Calculated properties

Q: What does WC give for the vanadium tungsten niobium carbide V₂WNb₂C₅ (space group R3̄m, rhombohedral)?
A: The mean density of states in a window of roughly ±0.2 eV centred on EF is 0.515 states/eV per atom.

Task: estimate the DFT-PBE result for a sheet of NbWTe4.
Answer: mean density of states in a window of roughly ±0.2 eV centred on EF 0.666 states/eV per atom

Task: estimate the DFT-PBEsol result for the hafnium vanadium selenide HfVSe₄ (space group Cmmm, orthorhombic).
Answer: mean density of states in a window of roughly ±0.2 eV centred on EF 0.649 states/eV per atom, spin polarisation of the electronic states near the Fermi level 82.78 % and maximum spin magnetic moment on a single atom 1.219 μ_B

Q: What does DFT-r2SCAN give for tungsten carbide (space group P6₃mc, hexagonal)?
A: The mean density of states in a window of roughly ±0.2 eV centred on EF is 0.225 states/eV per atom and the ⟨vF⟩ is 3.711 10⁵ m/s.

Q: What does DFT-PBE give for the hafnium molybdenum titanium nitride HfMoTiN₃ (space group Imm2, orthorhombic) (+2% isotropic strain within the (001) plane)?
A: The mean density of states in a window of roughly ±0.2 eV centred on EF is 0.439 states/eV per atom, the ΔE vs. the undeformed cell is 12.28 meV atom⁻¹ and the mean in-plane stress σ∥ (positive = tensile) is 9.243 GPa.

Q: What does TPSS give for the Co-Ni-Ti compound Co₃NiTi₂ (space group Amm2, orthorhombic) (lattice fixed to that of Co₃NiIn₂)?
A: The mean density of states in a window of roughly ±0.2 eV centred on EF is 1.042 states/eV per atom, the spin polarisation of the electronic states near the Fermi level is -45.59 % and the maximum spin magnetic moment on a single atom is 1.148 μ_B.

Q: What does DFT-r2SCAN give for the lanthanum scandium titanium oxide La₂ScTiO₆ (space group P4/mmm, tetragonal) (under 4.5 GPa pressure)?
A: The mean density of states in a window of roughly ±0.2 eV centred on EF is 0.357 states/eV per atom and the spin polarisation of the electronic states near the Fermi level is 57.64 %.

Task: estimate the optB88-vdW result for the Fe-Ir-Pd-Ni compound Fe₂IrPd₃Ni₂ (space group Pmmm, orthorhombic).
Answer: mean density of states in a window of roughly ±0.2 eV centred on EF 0.933 states/eV per atom, spin polarisation of the electronic states near the Fermi level -30.10 % and maximum spin magnetic moment on a single atom 3.053 μ_B

Q: What does DFT-PBEsol give for the Hf-Nb-Cr-Mo compound HfNbCr₂Mo₄ (space group P4/mmm, tetragonal) (remark: doubtful: the average over energy may be far from the value at the Fermi level itself, and can even change the other way)?
A: The mean density of states in a window of roughly ±0.2 eV centred on EF is 0.680 states/eV per atom.

Q: What does AM05 give for WC-type vanadium nitride (remark: doubtful)?
A: The mean density of states in a window of roughly ±0.2 eV centred on EF is 0.146 states/eV per atom.

Q: What does DFT-PBEsol give for the Na-Bi compound NaBi₂ (space group Fd3̄m, cubic) (remark: doubtful)?
A: The mean density of states in a window of roughly ±0.2 eV centred on EF is 0.628 states/eV per atom.

Q: What does PW91 give for RuPt3GeSi3 (space group Pm)?
A: The mean density of states in a window of roughly ±0.2 eV centred on EF is 0.218 states/eV per atom.

Q: What does WC give for D022 niobium trialuminide?
A: The mean density of states in a window of roughly ±0.2 eV centred on EF is 0.137 states/eV per atom.

Q: What does DFT-PBEsol give for the Au-Zn compound AuZn₃ (space group Pm3̄m, cubic)?
A: The mean density of states in a window of roughly ±0.2 eV centred on EF is 0.242 states/eV per atom, the ⟨vF⟩ is 13.37 10⁵ m/s, the Voigt–Reuss–Hill shear modulus is 24.81 GPa, the aggregate Young's modulus Y (VRH) is 69.57 GPa, the single-crystal elastic constant C11 is 150.0 GPa and the single-crystal elastic constant C12 is 102.6 GPa.

Q: What does DFT-PBE give for titanium monosilicide (space group Cmmm, orthorhombic) (+2% isotropic strain within the (001) plane)?
A: The mean density of states in a window of roughly ±0.2 eV centred on EF is 0.604 states/eV per atom, the ΔE vs. the undeformed cell is 6.732 meV atom⁻¹ and the mean in-plane stress σ∥ (positive = tensile) is 3.746 GPa.

Task: estimate the DFT-PBE result for Li3Cd (space group Fm-3m).
Answer: mean density of states in a window of roughly ±0.2 eV centred on EF 0.464 states/eV per atom and ⟨vF⟩ 7.659 10⁵ m/s